DFT results

LDA gives the (101) surface of tetragonal SnGa8 [I4/mmm, no. 139] (film thickness 8.0 Å) (remark: doubtful) a surface formation energy of 0.60 J m⁻².
MS0 predicts that the (110) surface of Ti3WRu2 [P4/mmm] (8.7 Å film) (remark: doubtful: it includes the strain energy of another functional's geometry) has a surface formation energy of 2.94 J m⁻².
r²SCAN gives the (110) surface of orthorhombic Pt4MoNb [Pmmm, no. 47] (film thickness 4.5 Å) a surface formation energy of 1.92 J m⁻².
HSE gives the (11-20) surface of rhombohedral CuSr [R-3m, no. 166] (film thickness 4.3 Å) (remark: doubtful: it includes the strain energy of another functional's geometry) a surface formation energy of 0.59 J m⁻².
EAM (force field) predicts that the (11-20) surface of trigonal AlAgCo2 [P3m1, no. 156] (film thickness 6.7 Å) has a surface formation energy of 1.40 J m⁻².
HSE predicts that the (100) surface of monoclinic Sc5SbSe5 [C2/m, no. 12] (film thickness 5.8 Å) (remark: doubtful: it includes the strain energy of another functional's geometry) has a surface formation energy of 1.36 J m⁻².
r²SCAN gives the (010) surface of orthorhombic Al3Au2NiZrSc2 [Amm2, no. 38] (film thickness 12.5 Å) a surface formation energy of 1.74 J m⁻².
HISS predicts that the (001) surface of Ag2SeO4 [Fddd] (15.7 Å film) (remark: doubtful: it includes the strain energy of another functional's geometry) has a surface formation energy of 0.32 J m⁻².
HSE gives the (110) surface of tetragonal ZnPt4Sc5 [P4/mmm, no. 123] (film thickness 9.4 Å) (remark: doubtful: it includes the strain energy of another functional's geometry) a surface formation energy of 1.32 J m⁻².
PET-MAD-S 1.6 (machine-learned potential) gives the (0001) surface of rhombohedral Al4Pt2Ru [R-3m, no. 166] (film thickness 13.7 Å) a surface formation energy of 1.65 J m⁻².
GGA-PBEsol predicts that the (010) surface of monoclinic Y6N5F [C2/m, no. 12] (film thickness 15.5 Å) has a surface formation energy of 2.71 J m⁻².
WC gives the (110) surface of orthorhombic AlTi3O [Cmcm, no. 63] (film thickness 11.6 Å) (remark: doubtful: it includes the strain energy of another functional's geometry) a surface formation energy of 2.39 J m⁻².